Calculated properties

| compound | system | method | remark | s-orbital spin population in the atom's PAW sphere [electrons] | np↑ − np↓ within the atomic PAW sphere [electrons] | l = 2 spin population in the atom's PAW augmentation sphere [electrons] |
|---|---|---|---|---|---|---|
| a-InGaZnO4 obtained at a quenching rate of 270 K ps⁻¹ | In atom (neighbours O at 2.09, 2.12, 2.20, 2.20, 2.27 and 2.29 Å; nearest metal Ga at 3.05 Å; 3.47 Å from the defect) at an O vacancy holding one H (charge 0; as H on metal; the missing O was bonded to 1 In, 1 Ga and 2 Zn; nearest metals Ga at 1.9 Å, Zn at 2.4 Å, Zn at 2.5 Å, In at 2.9 Å and Ga at 3.4 Å) | LAK on r2SCAN geometries | a learned potential made the glass; this form is never the stable one in HSE06 | 0.002 | 0.004 | 0.001 |
| Ga2O3 in the amorphous phase | Ga atom (neighbours O at 1.88, 1.88, 1.96 and 2.34 Å; H at 1.55 Å; nearest metal Ga at 2.99 Å; 1.55 Å from the defect) at an O vacancy holding one H (charge 0; as H on metal; the missing O was bonded to 3 Ga; nearest metals Ga at 1.7 Å, Ga at 1.9 Å, Ga at 2.5 Å, Ga at 3.3 Å and Ga at 3.3 Å) | LAK on r2SCAN geometries | a learned potential made the glass; this form is never the stable one in HSE06 | 0.017 | 0.017 | 0.007 |